Task: estimate the PBE0-D3(BJ)/SMD//B3LYP-D4 result for Si–N bond scission by aqueous HF/H3PO4 in the SiN_x model cluster SiF3-N(SiH3)2 (associative mechanism, 3 additional explicit waters, preformed etchant complex at 1 mol/L) (remark: this method missed its lab check; ωB97M-V's Si-N barriers are far below those from measured etch rates).
Answer: Gibbs free energy barrier at 25 °C (largest rise from the reactants or any preceding minimum, including off-path minima) 44.1 kJ mol⁻¹ and log₁₀(k_TST/s⁻¹) per bond (25 °C, [preassociated etchant] = 1 M) 5.1

Q: What does PBE0-D3(BJ)/SMD//B3LYP-D4 give for In-As bond breaking by HCl(aq) in InAs modeled as an In(OH)2(H2O)-AsH2 cluster (via initial addition of the incoming ligand to the metal, 1 M etchant as a preformed complex, 3 added explicit waters) (remark: this method missed its lab check; the metal has fewer neighbors than in many solids, so may react far more easily than its film; the metal may hold too few waters; ωB97M-V's barriers on metals are below measured ones)?
A: The free energy of activation ΔG_act (25 °C, max. rise from reactants or any prior minimum) is 93.2 kJ mol⁻¹ and the log₁₀(k_TST/s⁻¹) per bond (25 °C, [preassociated etchant] = 1 M) is -3.5.

Task: estimate the DLPNO-CCSD(T)/CBS//B3LYP-D4 plus ωB97M-V/SMD solvation result for the aqueous cleavage of the Si-Si bond of SiH(OH)2-SiH3 (a cluster model of silicon) by F⁻ (3 further explicit waters, etchant at 1 mol/L, associative path) (remark: this method missed its lab check).
Answer: free energy of activation ΔG_act (25 °C, max. rise from reactants or any prior minimum) 44.9 kJ mol⁻¹ and base-10 logarithm of the per-bond Eyring rate in s⁻¹ at 25 °C and an etchant concentration of 1 mol L⁻¹ 4.9

Q: What does ωB97M-V/SMD//B3LYP-D4 give for hydrolysis of the Si–O bond in the SiO2 cluster model Si(OH)3-OSiH3 by H2O in aqueous solution (in pure water, 6 extra waters treated explicitly, associative pathway other than the most favorable one found) (remark: this method missed its lab check)?
A: The free energy of activation ΔG_act (25 °C, max. rise from reactants or any prior minimum) is 78.0 kJ mol⁻¹.

Task: estimate the r2SCAN-D4/SMD//B3LYP-D4 result for the aqueous cleavage of the Si-O bond of SiF3-OGe(OH)3 (a cluster model of SiGe's oxide) by water (3 further explicit waters, in pure water, associative path) (remark: this method missed its lab check).
Answer: free energy of activation ΔG_act (25 °C, max. rise from reactants or any prior minimum) 27.9 kJ mol⁻¹ and decadic logarithm of the Eyring–Polanyi rate per bond in s⁻¹ at 25 °C in neat water 7.9

Task: estimate the ωB97M-V/SMD//B3LYP-D4 result for the aqueous cleavage of the Si-O bond of SiF2-O in the ring SiF2O(SiH2O)4 (a cluster model of SiO2) by OH⁻ (1 M etchant, 3 more waters treated explicitly, associative channel) (remark: this method missed its lab check).
Answer: free energy of activation ΔG_act (25 °C, max. rise from reactants or any prior minimum) 66.3 kJ mol⁻¹ and base-10 logarithm of the per-bond Eyring rate in s⁻¹ at 25 °C and an etchant concentration of 1 mol L⁻¹ 1.2

Q: What does r2SCAN-D4/SMD//B3LYP-D4 give for the aqueous cleavage of the Si-O bond of SiH2(SiH3)-OH (a cluster model of silicon) by HF (3 further explicit waters, etchant at 1 mol/L, associative path) (remark: this method missed its lab check)?
A: The free energy of activation ΔG_act (25 °C, max. rise from reactants or any prior minimum) is 48.0 kJ mol⁻¹ and the base-10 logarithm of the per-bond Eyring rate in s⁻¹ at 25 °C and an etchant concentration of 1 mol L⁻¹ is 4.4.

Task: estimate the r2SCAN-D4/SMD//B3LYP-D4 result for Si–O bond cleavage in Si(OSiH3)F2-OSiH3 (SiO2 cluster model) by HF with acetic acid in aqueous solution (associative mechanism, 3 additional explicit waters, preformed etchant complex at 1 mol/L) (remark: this method missed its lab check).
Answer: free energy of activation ΔG_act (25 °C, max. rise from reactants or any prior minimum) 36.3 kJ mol⁻¹ and log₁₀(k_TST/s⁻¹) per bond (25 °C, [preassociated etchant] = 1 M) 6.4

Q: What does ωB97M-V/SMD//B3LYP-D4 give for wet-chemical oxidation of the Ge-H bond in GeH(GeH3)2-H (cluster model for Ge) with an aqueous H2O2 solution (2 additional explicit water molecules, 1 M etchant, single-step oxidation) (remark: this method missed its lab check; B3LYP-D4 and ωB97M-V disagree, so the saddle may be misplaced; probably too high, as this functional overestimates saddles with a long O-O bond; ωB97M-V's barriers for Ge and SiGe are far above those from measured etch rates)?
A: The free energy of activation ΔG_act (25 °C, max. rise from reactants or any prior minimum) is 159.4 kJ mol⁻¹, the base-10 logarithm of the per-bond Eyring rate in s⁻¹ at 25 °C and an etchant concentration of 1 mol L⁻¹ is -15.1 and the base-10 logarithm of the second-order rate constant per bond in L/(mol·s) from the Eyring equation at 25 °C and infinite dilution is -15.1.

Task: estimate the ωB97M-V/SMD//B3LYP-D4 result for the aqueous cleavage of the Si-O bond of Si(CH2Cl)(OH)2-OSiH3 (a cluster model of a low-k film or a silane's monolayer) by HF with H3O⁺ (3 further explicit waters, etchant at 1 mol/L, its parts already together, a second alternative to the lowest path found, associative path) (remark: this method missed its lab check; the vibrations don't confirm a saddle).
Answer: free energy of activation ΔG_act (25 °C, max. rise from reactants or any prior minimum) 72.4 kJ mol⁻¹

Q: What does LC-ωPBE-D3(BJ)/SMD//B3LYP-D4 give for Si-O bond breaking by HF(aq) in SiO2 modeled as a Si(OSiH3)(OH)2-OH cluster (1 M etchant, 3 more waters treated explicitly, associative channel) (remark: this method missed its lab check)?
A: The free energy of activation ΔG_act (25 °C, max. rise from reactants or any prior minimum) is 56.9 kJ mol⁻¹ and the base-10 logarithm of the per-bond Eyring rate in s⁻¹ at 25 °C and an etchant concentration of 1 mol L⁻¹ is 2.8.

Q: What does ωB97M-V/SMD//B3LYP-D4 give for Si–N bond scission by aqueous HF/H3PO4 in the SiN_x model cluster Si(NH2)3-N(SiH3)2 (associative mechanism, 3 additional explicit waters, preformed etchant complex at 1 mol/L) (remark: this method missed its lab check; probably overstates the barrier, as another protonated group would leave first; ωB97M-V's Si-N barriers are far below those from measured etch rates)?
A: The Gibbs free energy barrier at 25 °C (largest rise from the reactants or any preceding minimum, including off-path minima) is 121.3 kJ mol⁻¹ and the log₁₀(k_TST/s⁻¹) per bond (25 °C, [preassociated etchant] = 1 M) is -8.5.

Task: estimate the DLPNO-CCSD(T)/CBS//B3LYP-D4 plus ωB97M-V/SMD solvation result for the aqueous cleavage of the Si-N bond of SiH3-NHSiH3 (a cluster model of hydrogen-rich nitride or polysilazane) by acid hydrolysis with H3O⁺ (3 further explicit waters, etchant at 1 mol/L, associative path) (remark: this method missed its lab check; rough, as its top isn't a saddle; ωB97M-V's Si-N barriers are far below those from measured etch rates).
Answer: free energy of activation ΔG_act (25 °C, max. rise from reactants or any prior minimum) 36.1 kJ mol⁻¹ and base-10 logarithm of the per-bond Eyring rate in s⁻¹ at 25 °C and an etchant concentration of 1 mol L⁻¹ 6.5

Q: What does ωB97M-V/SMD//B3LYP-D4 give for the aqueous cleavage of the Si-O bond of Si(OSiH3)2(CH3)-OSiH3 (a cluster model of a low-k organosilicate) by acetic acid (3 further explicit waters, etchant at 1 mol/L, an alternative to the lowest path found, associative path) (remark: this method missed its lab check)?
A: The free energy of activation ΔG_act (25 °C, max. rise from reactants or any prior minimum) is 100.6 kJ mol⁻¹.

Q: What does LC-ωPBE-D3(BJ)/SMD//B3LYP-D4 give for the aqueous cleavage of the Si-N bond of Si(NH2)3-NH2 (a cluster model of silicon nitride) by water (helped by acetic acid) (1 M etchant, 3 more waters treated explicitly, associative channel) (remark: this method missed its lab check; ωB97M-V's Si-N barriers are far below those from measured etch rates)?
A: The free energy of activation ΔG_act (25 °C, max. rise from reactants or any prior minimum) is 43.9 kJ mol⁻¹ and the base-10 logarithm of the per-bond Eyring rate in s⁻¹ at 25 °C and an etchant concentration of 1 mol L⁻¹ is 5.1.

Task: estimate the r2SCAN-D4/SMD//B3LYP-D4 result for the GeF3-OSiH3 + HF2⁻ reaction (aqueous, Ge-O cleavage, SiGe oxide cluster model) (3 additional explicit H₂O, etchant at 1 mol L⁻¹, alternative pathway (associative) rather than the lowest found) (remark: this method missed its lab check; rough, as a constrained structure stands in for a saddle).
Answer: free energy of activation ΔG_act (25 °C, max. rise from reactants or any prior minimum) 51.2 kJ mol⁻¹

Task: estimate the r2SCAN-D4/SMD//B3LYP-D4 result for Si–C bond scission by water in the low-k SiOCH cluster model SiF3–CH3 under aqueous conditions (no further explicit waters, etchant at 1 mol/L, direct path with no adduct) (remark: this method missed its lab check).
Answer: free energy of activation ΔG_act (25 °C, max. rise from reactants or any prior minimum) 179.0 kJ mol⁻¹ and decadic logarithm of the Eyring–Polanyi rate per bond in s⁻¹ at 25 °C in neat water -18.6

Task: estimate the r2SCAN-D4/SMD//B3LYP-D4 result for Si-O bond breaking by HF(aq) in SiO2 modeled as a Si(OSiH3)F2-OSiH3 cluster (1 M etchant, 4 more waters treated explicitly, associative channel) (remark: this method missed its lab check).
Answer: free energy of activation ΔG_act (25 °C, max. rise from reactants or any prior minimum) 36.6 kJ mol⁻¹ and base-10 logarithm of the per-bond Eyring rate in s⁻¹ at 25 °C and an etchant concentration of 1 mol L⁻¹ 6.4

Q: What does ωB97M-V/SMD//B3LYP-D4 give for the aqueous cleavage of the Si-N bond of Si(NH2)F2-NH2 (a cluster model of silicon nitride) by water (helped by H3PO4) (3 further explicit waters, etchant at 1 mol/L, associative path) (remark: this method missed its lab check; ωB97M-V's Si-N barriers are far below those from measured etch rates)?
A: The free energy of activation ΔG_act (25 °C, max. rise from reactants or any prior minimum) is 62.1 kJ mol⁻¹ and the base-10 logarithm of the per-bond Eyring rate in s⁻¹ at 25 °C and an etchant concentration of 1 mol L⁻¹ is 1.9.

Task: estimate the PBE0-D3(BJ)/SMD//B3LYP-D4 result for the aqueous cleavage of the Si-N bond of Si(NHSiH3)2(OH)-NHSiH3 (a cluster model of silicon nitride) by OH⁻ (3 further explicit waters, etchant at 1 mol/L, associative path) (remark: this method missed its lab check; ωB97M-V's Si-N barriers are far below those from measured etch rates).
Answer: free energy of activation ΔG_act (25 °C, max. rise from reactants or any prior minimum) 65.4 kJ mol⁻¹ and base-10 logarithm of the per-bond Eyring rate in s⁻¹ at 25 °C and an etchant concentration of 1 mol L⁻¹ 1.3

Q: What does r2SCAN-D4/SMD//B3LYP-D4 give for the aqueous oxidation of the Ge-Ge bond of GeH3-GeH3 (a cluster model of germanium) by peracetic acid (3 additional explicit water molecules, 1 M etchant, single-step oxidation) (remark: this method missed its lab check; B3LYP-D4 and ωB97M-V disagree, so the saddle may be misplaced; ωB97M-V's barriers for Ge and SiGe are far above those from measured etch rates)?
A: The free energy of activation ΔG_act (25 °C, max. rise from reactants or any prior minimum) is 96.2 kJ mol⁻¹ and the base-10 logarithm of the per-bond Eyring rate in s⁻¹ at 25 °C and an etchant concentration of 1 mol L⁻¹ is -4.1.

Task: estimate the ωB97M-V/SMD//B3LYP-D4 result for the attack of water on silicon (modeled by the SiH(SiH3)2-H cluster), aided by HF(aq), with rupture of the Si–H bond (3 additional explicit waters, etchant concentration 1 mol/L, direct mechanism with no adduct formation, alternative to the lowest-energy path located) (remark: this method missed its lab check).
Answer: free energy of activation ΔG_act (25 °C, max. rise from reactants or any prior minimum) 134.9 kJ mol⁻¹

Task: estimate the r2SCAN-D4/SMD//B3LYP-D4 result for the aqueous-phase F⁻ attack that cleaves the Si–N bond of the SiN_x model cluster Si(NH2)3-NHSi(OH)3 (1 M etchant, 3 more waters treated explicitly, associative channel) (remark: this method missed its lab check; ωB97M-V's Si-N barriers are far below those from measured etch rates).
Answer: free energy of activation ΔG_act (25 °C, max. rise from reactants or any prior minimum) 42.8 kJ mol⁻¹ and base-10 logarithm of the per-bond Eyring rate in s⁻¹ at 25 °C and an etchant concentration of 1 mol L⁻¹ 5.3

Task: estimate the ωB97M-V/SMD//B3LYP-D4 result for the oxidation by aqueous H2O2 of the Si–Si bond in silicon modeled as a Si(OH)3–SiH3 cluster (no further explicit waters, etchant at 1 mol/L, an alternative to the lowest path found, one-step oxidation) (remark: this method missed its lab check; a closed shell was kept, though an open one is lower; probably too high, as this functional overestimates saddles with a long O-O bond).
Answer: free energy of activation ΔG_act (25 °C, max. rise from reactants or any prior minimum) 156.6 kJ mol⁻¹

Q: What does PBE0-D3(BJ)/SMD//B3LYP-D4 give for the reaction Si(OH)3-OGa(OH)2(H2O) + HF + H3O⁺ (aqueous Si–O cleavage, Ga silicate cluster model) (associative mechanism, 3 additional explicit waters, preformed etchant complex at 1 mol/L) (remark: this method missed its lab check; the metal has fewer neighbors than in many solids, so may react far more easily than its film; the metal may hold too few waters; forms with a further bridge, which can be much lower, were left out)?
A: The free energy of activation ΔG_act (25 °C, max. rise from reactants or any prior minimum) is 58.8 kJ mol⁻¹ and the log₁₀(k_TST/s⁻¹) per bond (25 °C, [preassociated etchant] = 1 M) is 2.5.

Task: estimate the PBE0-D3(BJ)/SMD//B3LYP-D4 result for the breaking of the Si-O bond in a cluster model of SiO2, Si(OSiH3)F2-OSiH3, by H3PO4 with H3O⁺ participation in the aqueous phase (associative mechanism, 3 additional explicit waters, preformed etchant complex at 1 mol/L) (remark: this method missed its lab check).
Answer: free energy of activation ΔG_act (25 °C, max. rise from reactants or any prior minimum) 63.3 kJ mol⁻¹ and log₁₀(k_TST/s⁻¹) per bond (25 °C, [preassociated etchant] = 1 M) 1.7

Q: What does ωB97M-V/SMD//B3LYP-D4 give for the aqueous cleavage of the Si-N bond of Si(NHSiH3)3-NH2 (a cluster model of silicon nitride) by HO2⁻ (keeping its O-O bond) (3 additional explicit H₂O, etchant at 1 mol L⁻¹, alternative pathway (associative) rather than the lowest found) (remark: this method missed its lab check; ωB97M-V's Si-N barriers are far below those from measured etch rates)?
A: The free energy of activation ΔG_act (25 °C, max. rise from reactants or any prior minimum) is 53.0 kJ mol⁻¹.

Task: estimate the ωB97M-V/C-PCM//B3LYP-D4 result for the aqueous cleavage of the Si-O bond of Si(C3H7)(OH)2-OSiH3 (a cluster model of a low-k film or a silane's monolayer) by HF2⁻ (3 further explicit waters, etchant at 1 mol/L, associative path) (remark: this method missed its lab check; a lower path may exist).
Answer: free energy of activation ΔG_act (25 °C, max. rise from reactants or any prior minimum) 63.8 kJ mol⁻¹ and base-10 logarithm of the per-bond Eyring rate in s⁻¹ at 25 °C and an etchant concentration of 1 mol L⁻¹ 1.6

Q: What does ωB97M-V/C-PCM//B3LYP-D4 give for the aqueous cleavage of the Si-O bond of Si(OH)F2-OSiH3 (a cluster model of SiO2) by water (helped by F⁻) (3 further explicit waters, etchant at 1 mol/L, associative path) (remark: this method missed its lab check)?
A: The Gibbs free energy barrier at 25 °C (largest rise from the reactants or any preceding minimum, including off-path minima) is 56.3 kJ mol⁻¹ and the base-10 logarithm of the per-bond Eyring rate in s⁻¹ at 25 °C and an etchant concentration of 1 mol L⁻¹ is 2.9.

Q: What does PBE0-D3(BJ)/SMD//B3LYP-D4 give for Si–H bond scission by OH⁻(aq) in the SiGe model cluster Si(GeH3)(OH)2–H (1 M etchant, 3 more waters treated explicitly, associative channel) (remark: this method missed its lab check)?
A: The free energy of activation ΔG_act (25 °C, max. rise from reactants or any prior minimum) is 53.6 kJ mol⁻¹ and the base-10 logarithm of the per-bond Eyring rate in s⁻¹ at 25 °C and an etchant concentration of 1 mol L⁻¹ is 3.4.

Q: What does PBE0-D3(BJ)/SMD//B3LYP-D4 give for the reaction of the silicon oxynitride model cluster Si(OSiH3)2(OH)-NHSiH3 with aqueous HF2⁻ to break the Si–N bond (1 M etchant, 3 more waters treated explicitly, associative channel) (remark: this method missed its lab check; a lower path may exist; ωB97M-V's Si-N barriers are far below those from measured etch rates)?
A: The free energy of activation ΔG_act (25 °C, max. rise from reactants or any prior minimum) is 64.3 kJ mol⁻¹ and the base-10 logarithm of the per-bond Eyring rate in s⁻¹ at 25 °C and an etchant concentration of 1 mol L⁻¹ is 1.5.

Task: estimate the ωB97M-V/SMD//B3LYP-D4 result for Si-H cleavage by HF(aq) in Si(OH)F2-H (1 M etchant, 3 more waters treated explicitly, associative channel) (remark: this method missed its lab check).
Answer: free energy of activation ΔG_act (25 °C, max. rise from reactants or any prior minimum) 63.7 kJ mol⁻¹, base-10 logarithm of the per-bond Eyring rate in s⁻¹ at 25 °C and an etchant concentration of 1 mol L⁻¹ 1.6 and base-10 logarithm of the second-order rate constant per bond in L/(mol·s) from the Eyring equation at 25 °C and infinite dilution 1.6